| Crystal | Case | Method | Remark | Result |
|---|---|---|---|---|
| monoclinic HfO$_2$ | As dopant on an O site (AsO), O site surrounded by 3 Hf atoms averaging 2.08 Å away, m$_{tot}$(q = 0) = 1 μB, m$_{tot}$(q = -1) = 0 μB | r2SCAN | one charge is never the lowest (negative U); the host also self-traps holes; such energies were too low in their lab check | vertical emission energy if radiative (hole capture at charge -1) 1.87 eV; vertical photoionization energy (hole release from charge 0) 3.63 eV |
| bare (100) face of TiN | reaction [C5H7O2]* + Ru(EtCp)2 → EtCp* + [C5H7O2]Ru(EtCp)* (Ru(EtCp)2 = bis(ethylcyclopentadienyl)ruthenium) at a full inhibitor layer of acetylacetone (enol) (bound by Hacac → C5H7O2* + ½ H2; 3.4 per nm²), in-plane cell area 1.78 nm² | optB88-vdW//r²SCAN+rVV10 | not checked against measurements; a structure isn't fully relaxed; a surface atom is drawn up, over an unknown barrier; from a constrained structure, not a true saddle; its electronic state is in doubt | transition-state energy (relative to the separated reactants) 7.06 eV; activation barrier (from the adsorbed state) 7.84 eV |